Formula  Space group  System  Functional  Result
Be₆Mn₆Hf  C2/m  -  DFT (r2SCAN)  largest atomic moment 2.86 μB; magnetisation 0.00 T; size of the spin polarisation at Fermi level 0.0 %
BiNaK₂  Fm3̄m  -  r²SCAN+rVV10  magnetic moment 0.00 μB per atom
SrMnHf2O6  Pmc21  kelvin: 600  PBEsol+DMFT on the frontier bands at 600 K, paramagnetic  paramagnet's gap by DMFT on the frontier bands 5.2 eV; paramagnet's lasting local moment along one axis by DMFT on the frontier bands 5 μB; instantaneous local moment along one axis by DMFT on the frontier bands 5 μB
La2Zr2As2O3  I4/mmm  -  DFT (r2SCAN)  shear modulus 36 GPa; Young's modulus 94 GPa